First-principles data

Crystal, Symmetry, System, Method, Remark, Result
alpha-Al2O3, #167, "Pb incorporated on the Al sublattice (Pb(Al)), q = +1, n_def = 1 × 10²⁰ cm⁻³, no scattering by free carriers", PBEsol (partly with r2SCAN force constants) + T-matrix and Boltzmann transport, the same calculation in r2SCAN missed its lab check on dopants that give free carriers; the defect's scattering is probably a little low, mean phonon scattering rate at 2 THz due solely to defect-induced IFC changes 0.30 ns⁻¹; mean phonon scattering rate at 3 THz due solely to defect-induced IFC changes 1.7 ns⁻¹; mean phonon scattering rate at 4 THz due solely to defect-induced IFC changes 6.4 ns⁻¹; mean phonon scattering rate at 6 THz due solely to defect-induced IFC changes 70 ns⁻¹; mean phonon scattering rate at 8 THz due solely to defect-induced IFC changes 100 ns⁻¹; mean phonon scattering rate at 12 THz due solely to defect-induced IFC changes 130 ns⁻¹
α-cristobalite SiO2(101) with 4.9 single silanols per nm², -, "C atom (in C2H5F4W; bonded to 2 H, C and W) of the adsorbed product of the step O-WF5* + BEt3 → O-WEtF4* + BEt2F (earlier: WF6 binds at O-H and loses F as HF), coverage 0.61 per nm²", PBEsol ΔSCF on r2SCAN+rVV10 geometries, not checked against measurements; the product may have lower forms, core-level C 1s binding-energy shift (relative to C bonded to 3 H and C in gaseous BEt3) -0.35 eV
Rh(111) surface reaction between an adsorbed hfac ligand and HCOOH* that produces H(hfac)* and HCOO*, -, "Hhfac: hexafluoroacetylacetone (enol), hfac: hexafluoroacetylacetonate", harmonic transition-state theory on optB88-vdW//rev-vdW-DF2, the same calculation in rev-vdW-DF2 missed its lab check on barriers; a lower minimum lies just before the saddle, "log10 of the forward rate coefficient in s⁻¹ per surface site at 200 °C, for unit coverages of the reactants 13.0; log10 of the forward rate coefficient in s⁻¹ per surface site at 300 °C, for unit coverages of the reactants 13.1; log10 of the forward rate coefficient in s⁻¹ per surface site at 400 °C, for unit coverages of the reactants 13.0"
P21/c monoclinic phase of Hf0.5Zr0.5O2 with Ga dopants at 12.5% of cation sites and charge-neutralizing O vacancies at 3.12% of sites, -, "epitaxially strained to the (001) plane of the polar phase at +2% biaxial strain, in its own lowest-energy orientation, single Hf14Zr14Ga4O62 SQS", DFT (r2SCAN), not checked against measurements, "average low-frequency dielectric constant at constant strain 18.5; strain-clamped static permittivity along the film normal, with both the long axis and the twofold axis in the plane of the film 20.3; mean optical dielectric constant 4.56; smallest principal static relative permittivity, strain-clamped 16.5; middle eigenvalue of the static dielectric tensor at fixed strain 18.5; largest eigenvalue of the static dielectric tensor at fixed strain 20.4"